Simulation summary

C–O bond scission of adsorbed CO to C* and O* on Ru(10-11) by RPBE//rev-vdW-DF2 (remark: not checked against measurements) → reaction energy (each species adsorbed separately) -0.52 eV
α-cristobalite SiO2(101) with 4.9 Q3 silanols (single Si-OH) per nm², reaction O-AlMe(OiPr)* → O-AlHMe* + Me2C=O (β-hydride elimination; following O-H* + AlMe2(OiPr) → O-AlMe(OiPr)* + CH4; the grafted Al is bonded to one O and one OH of the surface), 1.63 nm² surface cell by r2SCAN+rVV10 (remark: not checked against measurements; a higher saddle may lie on the way) → activation barrier 2.38 eV, reverse barrier (from the adsorbed products) 0.51 eV, overall barrier (largest rise from any state to a later one, desorption included) 2.73 eV
polar orthorhombic (Pca21) HfO2 with Lu on 6.25% of the cation sites and compensating vacancies on 1.56% of the O sites, stress-free, one quasi-random Hf30Lu2O63 cell, uniform polarization reversal with the polar and spacer layers swapping roles by HSE06 on r2SCAN+rVV10 geometries (remark: another path to the same state is lower) → calculated band gap (at the transition state) 5.19 eV
gas-phase dissociative ionization e⁻ + AsH2(vinyl) → AsH(vinyl) + H⁺ + 2 e⁻ by B2GP-PLYP-D3(BJ)//ωB97X-D3(BJ) (remark: not checked against measurements) → thermochemical threshold energy at 0 K 16.47 eV
dissociation of adsorbed N2H4 into 2 adsorbed NH2 on Mo(110) at a Cp precoverage of 2.3 nm⁻², surface cell area 1.75 nm² by optB88-vdW//rev-vdW-DF2 (remark: the same calculation in rev-vdW-DF2 missed its lab check on clean surfaces' barriers; the clean surface's cell may differ in width) → energy of the transition state less that on the clean surface, both relative to the gas 0.37 eV
initially clean RuAl(110) after adsorption of 1.0 S atoms per nm², reaction H2S(g) → S(surface) + H2(g), 1.00 nm² surface cell by r2SCAN+rVV10 (remark: this method missed its lab check; r2SCAN+rVV10's magnetism here may be an artefact) → mean reaction energy (from zero up to this coverage) -2.23 eV
amorphous HfO2 with 6.7×10¹⁴ OH/cm², reaction C3H7Cl2OSi* + H* → C3H8Cl2OSi at a full inhibitor layer of trichloro(propyl)silane (bound by Si(nPr)Cl3 + H* → SiC3H7Cl2* + HCl; 2.5 per nm²), 1.19 nm² supercell by transition-state theory on HSE06-D3(BJ)//r2SCAN+rVV10 (remark: r2SCAN+rVV10 missed its lab check on layers' densities and losses; one patch of a glass that a learned potential made; the loss may only thin the layer) → log10 of the net rate per site in s⁻¹, ignoring competing reactions (150 °C) -11.9, log10 of the net rate per site in s⁻¹, ignoring competing reactions (250 °C) -6.0, log10 of the net rate per site in s⁻¹, ignoring competing reactions (350 °C) -2.0, log10 of the net rate per site in s⁻¹, ignoring competing reactions (450 °C) 0.8
IGZO [P2/m], defect pair of a W substitutional on In and the F interstitial, ordered cation sublattice, most stable configuration taken separately for each charge state by DD-r2SCAN (remark: the supercell may bias an open shell's anisotropy; not checked against measurements) → lowest principal value of the elastic dipole (positive if it expands the crystal) (charge +1, Fermi level at the valence band top) 4.2 eV, middle principal value of the elastic dipole (positive if it expands the crystal) (charge +1, Fermi level at the valence band top) 4.5 eV, highest principal value of the elastic dipole (positive if it expands the crystal) (charge +1, Fermi level at the valence band top) 14.2 eV